DFT results

According to transition-state theory on r2SCAN+rVV10, a single Re atom adsorbed on W(100) (remark: this method missed its lab check on barriers; the slab's magnetism may be an artefact) has a hop frequency per pathway in the second easiest direction at 25 °C of 6.5e-29 s⁻¹, a hop frequency per pathway in the second easiest direction at 100 °C of 9.6e-21 s⁻¹, a hop frequency per pathway in the second easiest direction at 250 °C of 2e-11 s⁻¹ and a hop frequency per pathway in the second easiest direction at 400 °C of 2.9e-06 s⁻¹.
At the transition-state theory on PBEsol with r2SCAN+rVV10's prefactor level, an isolated Co adatom on Cu(110) under 3% biaxial tensile strain (remark: not checked against measurements; the adatom is metastable, as it's lower once it enters or rearranges the surface) shows a hop frequency per pathway in the second easiest direction at 25 °C of 1e-14 s⁻¹, a hop frequency per pathway in the second easiest direction at 100 °C of 2.1e-09 s⁻¹, a hop frequency per pathway in the second easiest direction at 250 °C of 0.0025 s⁻¹ and a hop frequency per pathway in the second easiest direction at 400 °C of 5.7 s⁻¹.
According to transition-state theory on RPBE with PBEsol's prefactor, a single Pd adatom on Rh(110) (remark: the same calculation in r2SCAN+rVV10 missed its lab check on barriers) has a hop frequency per pathway in the second easiest direction at 25 °C of 1.1e-06 s⁻¹, a hop frequency per pathway in the second easiest direction at 100 °C of 0.0051 s⁻¹, a hop frequency per pathway in the second easiest direction at 250 °C of 80 s⁻¹ and a hop frequency per pathway in the second easiest direction at 400 °C of 17000 s⁻¹.
At the transition-state theory on rev-vdW-DF2 with r2SCAN+rVV10's prefactor level, a single zinc adatom on the silicon (100)-(2×1) surface with one hydrogen atom bonded to every dimer atom (remark: the same calculation in r2SCAN+rVV10 missed its lab check on barriers; the prefactor is assumed, and may be tenfold off; only a scale, as the barrier is under 3 kT) shows a hop frequency per pathway in the second easiest direction at 25 °C of 5.8e+11 s⁻¹, a hop frequency per pathway in the second easiest direction at 100 °C of 1e+12 s⁻¹, a hop frequency per pathway in the second easiest direction at 250 °C of 1.9e+12 s⁻¹ and a hop frequency per pathway in the second easiest direction at 400 °C of 2.8e+12 s⁻¹.